{"compound": "aqueous species InF(OH)(H2O)4⁺", "system": "S = 0 state in an octahedral environment", "method": "B3LYP-D4/C-PCM with no outer waters", "O-H bond length of the most positive H [Å]": 0.973, "zero-point energy [kJ/mol]": 293.5, "coordination number of In": 6}
{"compound": "cubic elemental silicon", "space_group": "Fd-3m", "system": "(111) cleavage through a layer of substitutional Pb on Si sites, Pb coverage 1.95 atoms nm⁻² or 1 per 4 primitive 1×1 cells, no net cell charge, cleavage through a 2.36 Å interlayer gap", "method": "r2SCAN meta-GGA", "largest atomic magnetic moment (at a rigid opening of 1.4 Å) [μB]": 0.10, "largest atomic magnetic moment (at a rigid opening of 2.2 Å) [μB]": 0.24, "largest atomic magnetic moment (rigidly separated, far apart) [μB]": 0.26}
{"compound": "orthorhombic zirconium monosilicide", "space_group": "Cmcm", "system": "vacant Zr site", "method": "DFT (PBEsol)", "remark": "the same calculation in r2SCAN missed its lab check on diffusion in compounds", "effective formation energy (stoichiometric crystal at 300 °C) [eV]": 2.44}
{"compound": "CHCHCHCHC(ads) on hex. MoSi2(10-11) (Si-term.)", "method": "rev-vdW-DF2", "remark": "this method missed its lab check", "formation energy (against CH4(g) and H2(g)) [eV]": 4.98}
{"compound": "wurtzite Al0.75Sc0.25N with Zn on 8.33% of the cation sites and Zr on 8.33% of the cation sites", "system": "stress-free, one quasi-random Al28Sc12Zr4Zn4N48 cell", "method": "HSE06 hybrid DFT", "static permittivity perpendicular to c (at fixed strain)": 9.83, "static permittivity along c (at fixed strain)": 14.21}
{"compound": "BCl on B/Ru(0001) at an B precoverage of 23.6 atoms/nm²", "system": "supercell area of 1.02 nm²", "method": "RPBE//rev-vdW-DF2", "remark": "the same calculation in rev-vdW-DF2 missed its lab check on clean surfaces; the surface itself rearranges; the layer has a lower arrangement that the search missed; the search may have missed a lower arrangement of the layer", "formation energy (against BH3(g), HCl(g) and H2(g)) [eV]": -2.23, "change in adsorption energy from the clean surface (positive if weaker) [eV]": -0.17}
{"compound": "two-atom system of uncharged Cs and Au in free space", "system": "lowest state found, referenced to the free atoms", "method": "scalar-relativistic r²SCAN", "remark": "not checked against measurements", "interaction energy (0.4 Å apart) [eV]": 9107.1, "interaction energy (0.45 Å apart) [eV]": 6375.0, "interaction energy (0.5 Å apart) [eV]": 4620.1, "interaction energy (0.6 Å apart) [eV]": 2581.9, "interaction energy (0.7 Å apart) [eV]": 1495.0, "interaction energy (0.8 Å apart) [eV]": 905.4}
{"compound": "clean Mo(110)", "system": "reaction HfCp(OMe)3 → Hf(C5H5)(OMe)2* + OMe* (HfCp(OMe)3 = (cyclopentadienyl)trimethoxohafnium), surface cell area 1.12 nm²", "method": "optB88-vdW//r²SCAN+rVV10", "remark": "r2SCAN+rVV10 missed its lab check on barriers", "activation barrier (from the adsorbed state) [eV]": 0.55, "transition-state energy (relative to the separated reactants) [eV]": -2.45}